Computed values

crystal; symmetry; theory; mean atomic volume [Å3/atom]
Y3GaAlSi4; P3m1; DFT-PBEsol; 19.1